Relaxed structures from a DFT study of S on O's site in ZrO2 (P21/c); at a 3-fold site of O

They can include metastable forms, forms that only their symmetry keeps from distorting, and reference structures, such as a clean host or a free molecule. Many lattices were held, and may come from another functional. Learned potentials proposed many of the starting structures, and made any amorphous part.

A supercell with the defect (47 O, 1 S and 24 Zr atoms), relaxed in r2SCAN:
72
Lattice="-6.0151 5.2249 5.2704 -6.0151 -5.2249 5.2704 3.43 0 10.5114" pbc="T T T"
O -3.531 0.824 3.498
Zr -1.763 -0.197 3.724
Zr -4.68 -2.818 4.168
Zr -4.697 2.385 4.188
O -2.91 -1.788 4.406
O -1.11 1.252 5.167
O -5.788 -1.261 5.374
O -0.619 -1.29 5.353
O -5.752 3.967 5.38
O -4.013 -3.338 6.149
O -3.995 1.802 6.176
Zr -2.227 -2.349 6.366
Zr -2.232 2.855 6.428
Zr -5.149 0.192 6.816
Zr 0.043 0.226 6.787
O -3.347 -0.773 7.031
O -6.679 -3.907 7.796
O -6.784 1.32 7.787
O -1.503 1.346 7.788
O -6.242 -1.398 7.99
O -1.063 -1.301 8.009
O -6.232 3.854 7.992
O -4.348 -4.415 8.734
O 0.807 0.88 8.7
O -4.586 0.61 8.816
O -9.559 0.811 8.785
Zr -7.826 -0.296 9.026
Zr -2.677 -0.206 9.01
Zr 2.55 -0.19 8.962
S -3.519 3.074 9.117
Zr -5.553 -2.845 9.428
Zr -5.78 2.3 9.397
O -3.753 -1.835 9.648
O -8.935 -1.855 9.696
O -7.22 1.204 10.454
O -1.925 1.193 10.467
O -6.613 -1.303 10.625
O -1.474 -1.278 10.635
O -4.791 -3.465 11.347
O -4.838 1.805 11.326
O 0.348 1.76 11.352
Zr -3.048 -2.399 11.616
Zr -3.044 2.793 11.652
Zr -11.082 0.215 12.048
Zr -5.943 0.208 12.021
O -9.214 -0.594 12.089
Zr -0.821 0.2 12.058
O -4.191 -0.82 12.28
O 0.921 -0.845 12.304
O -4.213 4.365 12.27
O -2.393 -3.878 13.025
O -7.487 1.435 13.03
O -2.408 1.347 13.055
O -6.967 -1.282 13.247
O -1.915 -1.35 13.27
O -1.908 3.868 13.275
O -5.224 0.874 13.975
Zr -8.493 0.001 14.184
Zr -3.503 -0.218 14.26
Zr -6.439 -2.815 14.692
Zr -6.362 2.461 14.685
O -4.675 -1.756 14.95
O -4.634 3.496 14.945
O -2.822 -3.964 15.664
O -7.938 1.32 15.68
O -2.847 1.265 15.68
O -7.488 -1.223 15.926
O -5.648 1.771 16.619
Zr -3.923 -2.418 16.878
Zr -3.913 2.845 16.878
Zr -6.818 0.222 17.322
O -5.109 -0.876 17.596

A supercell with the defect (47 O, 1 S and 24 Zr atoms), relaxed in HSE06:
72
Lattice="-6.0151 5.2249 5.2704 -6.0151 -5.2249 5.2704 3.43 0 10.5114" pbc="T T T"
O -3.514 0.851 3.472
Zr -1.764 -0.201 3.719
Zr -4.676 -2.821 4.165
Zr -4.693 2.383 4.19
O -2.927 -1.761 4.427
O -1.096 1.248 5.158
O -5.799 -1.265 5.382
O -0.63 -1.296 5.359
O -5.763 3.966 5.389
O -3.994 -3.367 6.116
O -3.979 1.779 6.157
Zr -2.227 -2.348 6.36
Zr -2.236 2.863 6.429
Zr -5.14 0.192 6.817
Zr 0.043 0.229 6.79
O -3.361 -0.807 7.056
O -6.67 -3.908 7.788
O -6.767 1.318 7.778
O -1.5 1.352 7.782
O -6.252 -1.396 8
O -1.071 -1.299 8.015
O -6.243 3.852 8
O -4.336 -4.383 8.709
O 0.814 0.901 8.677
O -4.565 0.633 8.79
O -9.542 0.836 8.756
Zr -7.83 -0.299 9.022
Zr -2.676 -0.212 9.009
Zr 2.543 -0.189 8.957
S -3.523 3.091 9.146
Zr -5.553 -2.845 9.437
Zr -5.777 2.291 9.395
O -8.951 -1.829 9.719
O -3.771 -1.806 9.681
O -7.209 1.2 10.444
O -1.914 1.193 10.459
O -6.626 -1.305 10.635
O -1.483 -1.281 10.643
O -4.779 -3.488 11.329
O 0.362 1.74 11.327
O -4.828 1.782 11.31
Zr -3.051 -2.396 11.616
Zr -3.046 2.793 11.658
Zr -11.084 0.223 12.047
Zr -5.937 0.21 12.027
O -9.233 -0.614 12.118
Zr -0.816 0.204 12.057
O 0.91 -0.866 12.324
O -4.206 -0.845 12.309
O -4.228 4.345 12.29
O -2.382 -3.882 13.015
O -2.395 1.343 13.047
O -7.478 1.434 13.022
O -6.979 -1.273 13.255
O -1.925 -1.348 13.277
O -1.922 3.869 13.286
O -5.211 0.894 13.957
Zr -8.496 0.008 14.176
Zr -3.506 -0.221 14.26
Zr -6.44 -2.813 14.694
Zr -6.357 2.461 14.687
O -4.688 -1.735 14.971
O -4.647 3.518 14.966
O -2.813 -3.96 15.653
O -7.927 1.323 15.668
O -2.833 1.267 15.671
O -7.496 -1.226 15.939
O -5.635 1.753 16.596
Zr -3.927 -2.415 16.875
Zr -3.914 2.847 16.875
Zr -6.813 0.224 17.32
O -5.122 -0.897 17.615

A supercell with the defect (47 O, 1 S and 24 Zr atoms), relaxed in PBEsol:
72
Lattice="-6.0151 5.2249 5.2704 -6.0151 -5.2249 5.2704 3.43 0 10.5114" pbc="T T T"
O -3.519 0.839 3.486
Zr -1.76 -0.203 3.722
Zr -4.681 -2.824 4.168
Zr -4.698 2.379 4.189
O -2.92 -1.774 4.416
O -1.107 1.252 5.165
O -5.793 -1.262 5.375
O -0.619 -1.29 5.352
O -5.755 3.968 5.382
O -4.001 -3.351 6.134
O -3.987 1.792 6.168
Zr -2.222 -2.342 6.362
Zr -2.232 2.865 6.433
Zr -5.149 0.198 6.814
Zr 0.043 0.232 6.787
O -3.356 -0.787 7.041
O -6.676 -3.906 7.794
O -6.78 1.319 7.782
O -1.503 1.345 7.786
O -6.245 -1.397 7.992
O -1.066 -1.304 8.009
O -6.228 3.854 7.993
O -4.342 -4.406 8.729
O 0.81 0.889 8.691
O -4.576 0.621 8.802
O -9.546 0.826 8.771
Zr -7.821 -0.301 9.023
Zr -2.673 -0.215 9.008
Zr 2.549 -0.196 8.962
S -3.508 3.066 9.12
Zr -5.558 -2.851 9.43
Zr -5.776 2.294 9.393
O -8.946 -1.839 9.712
O -3.765 -1.822 9.663
O -7.217 1.202 10.45
O -1.923 1.19 10.466
O -6.617 -1.303 10.627
O -1.476 -1.277 10.636
O -4.784 -3.474 11.34
O -4.83 1.798 11.313
O 0.353 1.752 11.339
Zr -3.047 -2.391 11.617
Zr -3.04 2.798 11.653
Zr -11.087 0.223 12.049
Zr -5.947 0.215 12.019
O -9.225 -0.602 12.11
Zr -0.82 0.205 12.059
O 0.917 -0.855 12.315
O -4.201 -0.829 12.293
O -4.221 4.355 12.281
O -2.39 -3.878 13.025
O -7.485 1.433 13.026
O -2.403 1.346 13.053
O -6.967 -1.28 13.248
O -1.917 -1.349 13.271
O -1.91 3.868 13.279
O -5.218 0.884 13.964
Zr -8.491 -0.003 14.184
Zr -3.504 -0.224 14.258
Zr -6.448 -2.821 14.691
Zr -6.364 2.453 14.687
O -4.687 -1.747 14.958
O -4.642 3.505 14.957
O -2.82 -3.963 15.663
O -7.935 1.323 15.68
O -2.844 1.265 15.677
O -7.495 -1.22 15.929
O -5.639 1.762 16.609
Zr -3.924 -2.411 16.874
Zr -3.909 2.851 16.877
Zr -6.819 0.23 17.324
O -5.119 -0.887 17.605

A supercell with the defect (47 O, 1 S and 24 Zr atoms), relaxed in RPBE:
72
Lattice="-6.0151 5.2249 5.2704 -6.0151 -5.2249 5.2704 3.43 0 10.5114" pbc="T T T"
O -3.546 0.799 3.523
Zr -1.761 -0.197 3.726
Zr -4.683 -2.821 4.171
Zr -4.7 2.382 4.185
O -2.897 -1.812 4.385
O -1.12 1.253 5.172
O -0.608 -1.283 5.348
O -5.778 -1.258 5.369
O -5.742 3.968 5.374
O -4.027 -3.319 6.178
O -4.008 1.818 6.19
Zr -2.228 -2.347 6.368
Zr -2.232 2.854 6.431
Zr -5.151 0.196 6.817
Zr 0.045 0.227 6.784
O -3.335 -0.747 7.009
O -6.688 -3.904 7.802
O -6.793 1.324 7.792
O -1.507 1.341 7.79
O -6.233 -1.401 7.985
O -1.053 -1.306 8.001
O -6.217 3.855 7.987
O 0.795 0.856 8.725
O -4.367 -4.455 8.768
O -4.595 0.594 8.839
O -9.572 0.792 8.808
Zr -7.824 -0.296 9.027
Zr -2.677 -0.205 9.009
Zr 2.552 -0.193 8.961
S -3.506 3.051 9.094
Zr -5.552 -2.847 9.427
Zr -5.778 2.306 9.4
O -3.736 -1.861 9.619
O -8.924 -1.875 9.674
O -7.228 1.204 10.459
O -1.936 1.191 10.472
O -6.603 -1.299 10.621
O -1.464 -1.272 10.628
O -4.846 1.829 11.343
O -4.805 -3.438 11.372
O 0.33 1.787 11.378
Zr -3.046 -2.395 11.616
Zr -3.04 2.799 11.644
Zr -5.945 0.212 12.019
O -9.209 -0.583 12.073
Zr -11.084 0.209 12.052
Zr -0.823 0.202 12.06
O -4.195 4.39 12.24
O -4.177 -0.795 12.254
O 0.939 -0.818 12.279
O -2.404 -3.873 13.033
O -7.499 1.435 13.036
O -2.419 1.352 13.06
O -6.957 -1.29 13.241
O -1.904 -1.353 13.265
O -1.894 3.866 13.266
O -5.241 0.851 13.998
Zr -8.497 -0.009 14.192
Zr -3.503 -0.221 14.26
Zr -6.442 -2.817 14.69
Zr -6.367 2.459 14.685
O -4.66 -1.782 14.924
O -4.618 3.468 14.917
O -2.832 -3.969 15.672
O -7.949 1.316 15.691
O -2.86 1.261 15.685
O -7.485 -1.217 15.913
O -5.664 1.797 16.644
Zr -3.92 -2.418 16.878
Zr -3.912 2.847 16.877
Zr -6.82 0.227 17.324
O -5.095 -0.851 17.571
